Task: estimate the r2SCAN+rVV10 result for SrCaBe<sub>2</sub>O<sub>4</sub> (P2<sub>1</sub>).
Answer: atomic volume 10.9 Å³ per atom

Task: estimate the r2SCAN+rVV10 result for Bi<sub>2</sub>Mn(TeO<sub>6</sub>)(SeO<sub>4</sub>)<sub>2</sub> (P-31c).
Answer: atomic volume 14.3 Å³ per atom

Task: estimate the r2SCAN+rVV10 result for AuZn<sub>4</sub> (I4/m).
Answer: atomic volume 14.4 Å³ per atom

Q: What does DFT (r2SCAN) give for CeCuZn<sub>7</sub>Co<sub>15</sub>S<sub>32</sub> (R3m)?
A: The atomic volume is 16.1 Å³ per atom.